compound & system & functional & remark & principal HFCC A(⁷⁵As), smallest in magnitude [MHz] & intermediate-magnitude principal value of the ⁷⁵As hyperfine tensor [MHz] & principal HFCC A(⁷⁵As), greatest in magnitude [MHz] \\
\hline
GaAs & Au_Ga, charge 0, spin 1, about C3v symmetry, nucleus: As with 3 Ga at 2.43 to 2.46 Å and 1 Au at 2.53 Å, 2.53 Å from the atom with the most spin, mean of 3 alike & HSE06 hybrid DFT & the ground state is unsure; sensitive to the k-mesh; the isotropic part lacks core polarization; in a test radical the isotropic part was over 25% off the all-electron value & 14.9 & 25.0 & 152 \\